crystal & space group & system & method & remark & result \\
\hline
Ni3Ta & - & (0001) surface slab, ~13 Å thick, outermost Ni replaced by Co & r²SCAN & - & electronic DOS in a window of about ±0.2 eV centered on the Fermi energy 0.576 states/eV per atom; spin polarization near the Fermi level -31.91 %; largest local spin magnetic moment μ_spin 1.175 μB \\
Zn4Ag(110) surface & I4/m & film thickness 8.7 Å & DFT-LDA & doubtful & electronic DOS in a window of about ±0.2 eV centered on the Fermi energy 0.280 states/eV per atom \\
MoW8Nb2(100) surface & C2/m & film thickness 15.6 Å & GGA-PBEsol & - & electronic DOS in a window of about ±0.2 eV centered on the Fermi energy 0.652 states/eV per atom \\
CuLaGe2(001) surface & Cmcm & film thickness 6.3 Å & GGA-PBEsol & - & electronic DOS in a window of about ±0.2 eV centered on the Fermi energy 0.695 states/eV per atom \\
MoWNb2 & - & (110) surface slab, with a thickness of about 9 Å & DFT-LDA & - & electronic DOS in a window of about ±0.2 eV centered on the Fermi energy 0.909 states/eV per atom \\
WMo2Ru3 & P-6m2 & (11-20) surface, 6.9 Å film & HSE & - & electronic DOS in a window of about ±0.2 eV centered on the Fermi energy 0.827 states/eV per atom \\
PtAg3 & Pm-3m & (311) surface, 7.3 Å film & r2SCAN+D3(BJ)-ATM+SOC & - & electronic DOS in a window of about ±0.2 eV centered on the Fermi energy 0.345 states/eV per atom \\
Mo2W4Nb & Fmm2 & - & r2SCAN+SOC & - & electronic DOS in a window of about ±0.2 eV centered on the Fermi energy 0.402 states/eV per atom \\
Nb3N2(0001) surface & R-3c & film thickness 10.3 Å & DFT-LDA & - & electronic DOS in a window of about ±0.2 eV centered on the Fermi energy 0.662 states/eV per atom \\
ZnMgSr2 & - & (110) surface slab, ~8 Å thick, outermost Mg replaced by Ga & GGA-PBEsol & doubtful & electronic DOS in a window of about ±0.2 eV centered on the Fermi energy 1.035 states/eV per atom \\
Al2Cu3Pd4(10-10) surface & P-3m1 & film thickness 10.9 Å & GGA-PBEsol & doubtful & electronic DOS in a window of about ±0.2 eV centered on the Fermi energy 0.341 states/eV per atom \\
Ni2Co3 & R-3m & - & GGA-PBEsol & - & electronic DOS in a window of about ±0.2 eV centered on the Fermi energy 1.122 states/eV per atom; spin polarization near the Fermi level -72.06 %; largest local spin magnetic moment μ_spin 1.669 μB \\
AlPd2 & I4/mmm & - & r²SCAN & - & electronic DOS in a window of about ±0.2 eV centered on the Fermi energy 0.348 states/eV per atom; ⟨v_F⟩ 7.478 10⁵ m/s \\
TiSc4As5(110) surface & I4/m & film thickness 11.9 Å & GGA-PBEsol & - & electronic DOS in a window of about ±0.2 eV centered on the Fermi energy 0.294 states/eV per atom \\
Sc6Se2S3(010) surface & C2/m & film thickness 11.0 Å & HSE & - & electronic DOS in a window of about ±0.2 eV centered on the Fermi energy 0.449 states/eV per atom \\
NiRu4(010) surface & Immm & film thickness 5.5 Å & r²SCAN & - & electronic DOS in a window of about ±0.2 eV centered on the Fermi energy 1.589 states/eV per atom \\